## CuAu3InSb (R3m, no. 160)
PET-MAD-S 1.6 (machine-learned potential) results
remark: doubtful: the cell and its end members may not have kept one structure
energy of mixing from Cu4InSb and Au4InSb in the F-43m structure: -21.57 meV/atom